Computed values

According to r²SCAN, the InAs(001)–NbGe2 interface has an interfacial energy of 1.28 J m-2.